DFT results

GaAl4P2Sb3 [Cm]; HSE06; minimum distance between any two atoms: 2.381 Å
IrNi3B2 [C2/m]; r²SCAN; minimum distance between any two atoms: 2.043 Å